First-principles data

Within DFT-r2SCAN, a (100) slab of tetragonal Sr₄PbSe₅ (I4/m) (4.9 Å thick layer) is found to have an ionization energy of 4.34 eV. The (010) surface of MnFe2Ga (Immm) (10.0 Å film) was studied in DFT-r2SCAN, where its mean NN distance equals 2.508 Å, its slab thickness between the outermost nuclei equals 8.358 Å and its shortest nearest-neighbor distance equals 2.424 Å. A (001) slab of orthorhombic CoNi (Pnma) (9.9 Å thick layer) was studied in AM05, where its magnetic moment equals 1.21 Bohr magnetons per atom. tetragonal Rb₂HgGeSe₄ (I4̄) was studied in mBEEF, where its CBM effective mass equals 0.40 m0. Within DFT-r2SCAN, Ti4MoWCr6 (I4/mmm) (remark: doubtful: a missing or small moment may come from starting with too little spin, or none) is found to have a density ρ of 7.931 g/cm³, a mean NN distance of 2.593 Å, an a-axis lattice constant of 4.254 Å, a lattice constant c of 18.12 Å, an average bond length from W to its 8 closest atoms of 2.582 Å and an average bond length from Mo to its 8 closest atoms of 2.582 Å. Within r2SCAN+D3(BJ), monoclinic ordered Hf₀.₇₅Ti₀.₂₅S₀.₇₅Se₁.₂₅ (Pm) is found to have an a-axis lattice constant of 6.064 Å, a lattice parameter b of 3.660 Å, a lattice constant c of 12.65 Å, a density ρ of 6.354 g/cm³, a mean NN distance of 2.550 Å and a cell angle beta (conventional cell) of 90.62 °. RbI2 (I4/mmm) was studied in r2SCAN+rVV10, where its cell volume per atom equals 47.1 Å3/atom. Within DFT-HSE06, a neutral Ta vacancy in Ta3Pt (Pm-3n) (32-atom cell, Ta-rich) (remark: doubtful: it includes the strain energy of another functional's geometry) is found to have an E_form of 2.39 eV. Within DFT-r2SCAN, a (110) slab of tetragonal YScIn₂N₄ (P4mm) (9.4 Å thick layer) is found to have a surface formation energy of 0.97 J m-2. Within r2SCAN+D3(BJ)-ATM, a substitutional gallium impurity at the niobium site in cubic Nb₃Te (Pm3̄n) (substitution level 1/24) is found to have a D(E) averaged from about 0.4 eV below to about 0.4 eV above EF of 0.540 states/eV per atom. Within BLYP, a neutral native iridium interstitial in tetragonal ordered Ba₀.₅Ca₀.₅IrN (P4̄m2) (periodic cell with 24 atoms) is found to have a D(E) averaged from about 0.4 eV below to about 0.4 eV above EF of 0.324 states/eV per atom. monoclinic ordered Cu₂HgSnSe₀.₅S₀.₅Te₃ (Cm) was studied in DFT-r2SCAN, where its formation energy equals -0.22 eV atom⁻¹. Within BEEF-vdW, the neutral aluminum vacancy in trigonal Ti₃MoAl₂ (P3̄m1) (periodic cell with 54 atoms) is found to have a D(E) averaged from about 0.4 eV below to about 0.4 eV above EF of 0.667 states/eV per atom. The (110) surface of Al2Se3 (Imm2) (14.5 Å film) was studied in DFT-r2SCAN, where its electron affinity (EA) equals 3.79 eV. A substitutional silicon impurity at the indium site in rhombohedral ordered YSc₀.₅In₀.₅N₂ (R3m) (substitution level 1/4) was studied in PET-MAD-S 1.6+D3(BJ) (machine-learned potential), where its substitutional energy equals -0.14 eV. Within DFT-HSE06, orthorhombic GeSi₈C (Imm2) is found to have a D(E) averaged from about 0.4 eV below to about 0.4 eV above EF of 0.018 states/eV per atom.